Simulation summary

r2SCAN run on HfMnIr₂ [Fm-3m] finished: a-axis lattice constant = 6.332 angstrom, theoretical density = 16.16 g/cm3, average nearest-neighbor distance = 2.742 angstrom
PBEsol run on HfZr4Zn [P4/mmm], +0.75% biaxial strain in the (100) plane finished: electronic DOS in a window of about ±0.2 eV centered on the Fermi energy = 1.206 states/eV per atom, ΔE vs. the undeformed cell = 0.959 meV/atom, mean in-plane stress (negative in compression) = 1.152 GPa
HSE06+D3 run on C₈H₁₉AlCl₂N₂ [P2₁] finished: calculated band gap = 5.38 eV
mBEEF run on Hf₅RhRu₄ [P4/mmm], +1% biaxial strain in the (001) plane (remark: doubtful) finished: electronic DOS in a window of about ±0.2 eV centered on the Fermi energy = 0.334 states/eV per atom